| Crystal | Symmetry | System | Theory | Remark | Result |
|---|---|---|---|---|---|
| ZB GaAs | - | Os_Ga defect, charge state 0, total spin 1/2, approximate point group C3v | DD-PBE0 on HSE06 geometries | sensitive to the k-mesh | total arsenic spin population 0.29 electrons; total gallium spin population 0.24 electrons; total osmium spin population 0.47 electrons |
| rutile GeO2 | P42/mnm | As on Ge's site next to N on O's site, charge +1, spin 1/2, about Cs symmetry | DD-PBE0 on HSE06 geometries | - | total arsenic spin population -0.01 electrons; total germanium spin population -0.01 electrons; total nitrogen spin population 0.89 electrons; total oxygen spin population 0.13 electrons |